B1 I1 N2 Sr2 [P2_1/m] | r2SCAN meta-GGA | heat capacity per unit mass at constant volume and 298 K 0.348 J/(g K)
MnCr2Se2S2 [F-43m] | r2SCAN meta-GGA | mean force-constant self-term for Mn 111 N/m | mean force-constant self-term for Cr 177 N/m | mean force-constant self-term for Se 144 N/m | mean force-constant self-term for S 131 N/m
Ba2Cu2ThS5 [C2/m] | HSE06 with spin–orbit coupling | number density of carriers of each sign without doping at 900 K 2.9e+15 cm^-3
Cd4Te3Se [R3m], at 300 K | r²SCAN+rVV10 | grain-interior phonon thermal conductivity parallel to a at 100 nm grain size 2.0 W/(m·K) | single-grain lattice thermal conductivity κ_l (b axis, 100 nm grain) 2.0 W/(m·K) | single-grain lattice thermal conductivity κ_l (c axis, 100 nm grain) 1.6 W/(m·K)